Calculated properties

Compound, Space group, Case, Method, Remark, EA [eV], experimental value
Zr2Sn3S7Se3, Cm, "sheet, 2 layers", r²SCAN+rVV10, -, 5.37, -
B5P2AsSb2, #5, "(100) face, 15.3 Å film", DFT-HSE06, -, 4.26, -
Ge3SiC, Cm, "(010) surface, 7.3 Å film", DFT-HSE06, -, 4.31, -
Ag2GeSTe2, Cmc21, "(100) surface, 6.5 Å film", HSEsol, -, 4.09, -
RbZnP, #194, "(11-20) face, 4.1 Å film", r²SCAN+D4, -, 1.38, -
AgAlSe2, #84, "(101) face, 4.3 Å film", DFT-PBEsol, -, 3.52, -
NaIrS2, P-3m1, "(10-10) surface, 15.7 Å film", DFT (LDA), -, 4.56, -
Zn2HfO4, #55, "(010) face, 14.4 Å film", r²SCAN+rVV10, -, 2.86, -
CuGeO3, C2/m, "sheet, 2 layers", HSE06+D3, not the ground state, 4.68, -
Ca3PbH2, #63, "(110) face, 20.8 Å film", HSEsol, -, 2.71, -
Cs2PoAt6, Fm-3m, "(111) surface, 13.8 Å film", DFT-PBEsol, -, 4.47, -
InAs, P42/mnm, "(001) surface, 6.5 Å film", mTASK, -, 3.82, "InAs (cubic, F-43m): electron affinity = 4.9 eV"
Rb2TlBr3, #71, "(100) face, 9.5 Å film", DFT-HSE06, -, 1.24, -
VPt3S2Se6, #6, "nanosheet, 1 layer", r²SCAN+D3(BJ), -, 5.19, -
BeZnSe2, #26, "(010) face, 19.8 Å film", DFT-PBEsol, -, 3.27, -
Ga3NPAs, Imm2, "(100) surface, 7.4 Å film", MGGAC, -, 4.56, -
Cs2Al2P2S, C2/m, "(010) surface, 9.9 Å film", r²SCAN+SOC, -, 1.75, -
RbBrF2, R-3m, "(11-20) surface, 9.1 Å film", DFT (LDA), -, 3.34, -
InGaSeTe, #156, "nanosheet, 2 layers", PBEsol+D3, doubtful, 5.08, -
ordered In0.6Al0.4P, #12, "(010) face, 3.7 Å film", HSE12+SOC, doubtful: this k-mesh is coarse for a metal, 4.37, -
Mg2VI6, #162, "nanosheet, 2 layers", DFT-r2SCAN, -, 3.07, -
C3NH5Br, #2, "nanosheet, 1 layer", rVV10, -, 3.19, -
KAl2NbO6, #15, "(001) face, 11.3 Å film", DFT-r2SCAN, -, 3.21, -
ZrS2I2, P-1, "sheet, 3 layers", HISS, -, 4.34, -